First-principles data

Within r2SCAN, La8RuRh2Pd in #10 is found to have a field gradient Vzz (Ru) of -5.03 ×10²¹ V/m², a field gradient's asymmetry (Ru) of 0.42, a quadrupole coupling size (Ru) of 56.0 MHz, a highest NQR line (Ru) of 16.3 MHz, a field gradient Vzz (Rh) of 5.25 ×10²¹ V/m² and a field gradient's asymmetry (Rh) of 0.73.
Within r2SCAN, KY2Ti2O5S2 in #123 is found to have a permittivity at 633 nm (ε1) of 3.4 and a permittivity at 633 nm (ε2) of 0.16.
La4Rh7Ga6 in Im-3m was studied in r2SCAN, where its unscreened plasma energy of free electrons equals 3.34 eV, its lowest plasmon equals 13.37 eV, its sunlight absorbed by an opaque piece equals 44 %, its daylight through a 10 nm film equals 25 % and its mean interband ε2 from 800 to 2500 nm equals 38.
Within r2SCAN+rVV10, Gd6NiCl10 in #2 is found to have a magnetic moment of 0.0 μB per atom.
NiRhIr2 in #119 was studied in r2SCAN, where its permittivity at 633 nm (ε1) equals -25 and its permittivity at 633 nm (ε2) equals 43.
Within r2SCAN, ZrNiZnIn in #216 is found to have an electrons per atom (filled shells, In 5s) of 1.2, a band centre from the Fermi level (filled shells, In 5s) of -7.26 eV, an electrons per atom (filled shells, In 5p) of 2.9 and a band centre from the Fermi level (filled shells, In 5p) of -3.69 eV.
MgPtGa4 in #63 was studied in r2SCAN, where its permittivity at 633 nm (ε1) equals -6.2 and its permittivity at 633 nm (ε2) equals 30.
YCoNiGe2 in #119 was studied in r2SCAN, where its permittivity at 633 nm (ε1) equals -0.98 and its permittivity at 633 nm (ε2) equals 12.
Sr4CuSn8 in #25 was studied in r2SCAN, where its volume equals 31 Å³ per atom.
Within r2SCAN, ScAg3Au12 in #123 is found to have a reflectance (450 nm) of 46 %, a reflectance (550 nm) of 64 %, a reflectance (633 nm) of 84 % and a reflectance (650 nm) of 86 %.
Na8EuSn6 in P21/m was studied in r2SCAN, where its electrons per atom (filled shells, Sn 5p) equals 3.2 and its band centre from the Fermi level (filled shells, Sn 5p) equals -1.87 eV.
Sr3Sn2Ge2 in #71 was studied in r2SCAN, where its wavelength (dip in reflectance) equals 720 nm and its reflectance (dip in reflectance) equals 27 %.
CuMg14CoO16 in Pmmm was studied in r2SCAN+U shifted to the HSE06 gap, where its refractive index at long wavelengths equals 1.75, its electronic permittivity equals 3.06, its refractive index at 589 nm equals 1.80, its birefringence at long wavelengths equals 0.156, its birefringence at 589 nm equals 0.246 and its Abbe number equals 13.
Within r2SCAN, Zr2Co3Ga in P63/mmc is found to have a volume of 15 Å³ per atom.
Ag4Ir6O19 in #44 was studied in r2SCAN, where its nearest neighbours (Ir–O) equals 1.87 Å and its nearest neighbours (Ag–O) equals 2.08 Å.
Within r2SCAN, SrAgPuS3 in Cmcm is found to have a mean Bader basin volume (Ag) of 18.9 Å³, a mean Bader basin volume (Sr) of 19.5 Å³, a mean Bader basin volume (Pu) of 20.1 Å³ and a mean Bader basin volume (S) of 28.3 Å³.
ScTiRuO6 in #163 was studied in r2SCAN, where its distance to the next valence band of its spin equals 0.00 eV.
Within r2SCAN, Sr2Zn3Ga4Sn in P-4m2 is found to have a nearest neighbours (Zn–Ga) of 2.51 Å, a nearest neighbours (Ga–Sn) of 2.74 Å and a nearest neighbours (Sr–Zn) of 3.32 Å.
BaLaCrTiO6 in F-43m was studied in r2SCAN+U, where its volume equals 12 Å³ per atom.
C11H13NO3 in P-1 was studied in r2SCAN+rVV10, where its mean Bader basin volume (C) equals 9.0 Å³, its mean Bader basin volume (H) equals 5.7 Å³, its mean Bader basin volume (O) equals 17.2 Å³ and its mean Bader basin volume (N) equals 14.1 Å³.
Within r2SCAN, Pd5Sb in #12 is found to have a reflectance (450 nm) of 53 %, a reflectance (550 nm) of 59 %, a reflectance (633 nm) of 63 % and a reflectance (650 nm) of 64 %.
Within r2SCAN, Y2Cu4Zn3Al in #115 is found to have a field gradient Vzz (Y) of 3.85 ×10²¹ V/m², a field gradient's asymmetry (Y) of 0.07, a field gradient Vzz (Al) of -1.52 ×10²¹ V/m², a field gradient's asymmetry (Al) of 0.00, a quadrupole coupling size (Al) of 5.38 MHz and a highest NQR line (Al) of 1.62 MHz.
Ba3MnAs3 in #64 was studied in r2SCAN+rVV10, where its formation energy equals -1.2 eV per atom.
LiPuOSe in #129 was studied in r2SCAN, where its other spins edge below the valence band top equals 2.02 eV and its other spins edge above the conduction band bottom equals 1.30 eV.
Dy4O4(BO3)Cl in #14 was studied in r2SCAN, where its field gradient Vzz (B) equals 2.79 ×10²¹ V/m², its field gradient's asymmetry (B) equals 0.06, its quadrupole coupling size (B) equals 2.74 MHz, its highest NQR line (B) equals 1.37 MHz, its field gradient Vzz (Cl) equals 3.28 ×10²¹ V/m² and its field gradient's asymmetry (Cl) equals 0.28.
Li2Mg2Rh2InGa in P-4m2 was studied in r2SCAN, where its colour CIELAB (L*) equals 82, its colour CIELAB (a*) equals -1, its colour CIELAB (b*) equals 7 and its colour CIELAB (C*) equals 7.
Hf2FeNi in #123 was studied in r2SCAN, where its states at the Fermi level per eV per atom of its element (Hf 5d) equals 0.61, its states at the Fermi level per eV per atom of its element (Fe 3d) equals 0.45 and its states at the Fermi level per eV per atom of its element (Ni 3d) equals 0.54.
Within r2SCAN, Cu3Co3S8 in #166 is found to have a magnetic moment of 0.0 μB per atom.
Within r2SCAN+rVV10 shifted to the HSE06 gap, GdDyCCl2 in #156 is found to have a refractive index at long wavelengths of 2.64, an electronic permittivity of 6.99, a refractive index at 589 nm of 2.43, a birefringence at long wavelengths of 0.413, a birefringence at 589 nm of 0.150 and an onset of direct absorption at 1 per μm of 1.31 eV.
PH2F3 in Cmc21 was studied in r2SCAN+rVV10 shifted to the HSE06 gap, where its refractive index at long wavelengths equals 1.44, its electronic permittivity equals 2.08, its refractive index at 589 nm equals 1.45, its birefringence at long wavelengths equals 0.037, its birefringence at 589 nm equals 0.037 and its Abbe number equals 90.
CaNbWO6 in Pc was studied in r2SCAN+U shifted to the HSE06 gap, where its refractive index at 589 nm (at 54° from a) equals 2.09, its refractive index at 589 nm (along b) equals 2.19 and its refractive index at 589 nm (at 28° from c) equals 2.46.
La2Fe2Si2B in #12 was studied in r2SCAN, where its electrons per atom (filled shells, Si 3p) equals 2.9, its band centre from the Fermi level (filled shells, Si 3p) equals -2.66 eV, its electrons per atom (filled shells, B 2p) equals 2.4 and its band centre from the Fermi level (filled shells, B 2p) equals -2.33 eV.